| Crystal | Space group | Case | Functional | Remark | Conduction-band effective mass [m0] | experimental value |
|---|---|---|---|---|---|---|
| Al8Se5S3 | #156 | on the lattice of Ga8Se5S3 | PBE+D3 | - | 0.53 | - |
| In2VPO8 | Amm2 | +3.6% biaxial strain in the (001) plane, other dimensions held | r²SCAN | - | 0.61 | - |
| PbSnSSe | #38 | -3% uniaxial strain along [100] | DFT-LDA | - | 0.20 | - |
| W2SSe3 | #156 | -1.5% uniaxial strain along [1-100] | LDA (VWN) | doubtful | 0.44 | - |
| Ga4PAs3 | #156 | at 4.5 GPa | PW91 | - | 0.10 | GaP0.25As0.75 (alloy, F-43m): electron mass = 0.15 m_e (5.7e+18 carriers per cm³, 300 K, n-type, reflectivity and Faraday rotation) |
| KCuH2O2 | #5 | at 5 GPa | r²SCAN | - | 0.76 | - |
| GeZr2O6 | #164 | - | GGA-PBE | - | 1.10 | - |
| Sc2InGa2N5 | R-3m | - | GGA-PBE | - | 0.34 | - |